First-principles data

* N vacancy plus F close to the interface between Al₂O₃ and the (0001) face of GaN, 1.5 Å deep in GaN, interface 1, Ga-face (0001) GaN/Al₂O₃: DFT (r2SCAN) (remark: one site in one model; the defect moves or rebonds away from this site; includes a wider rearrangement of the stack; a lower state of another sort isn't counted; not checked against measurements) binding energy (positive if bound) relative to interstitial F 5.1 Å into the GaN (Fermi level at the VBM of GaN) 3.47 eV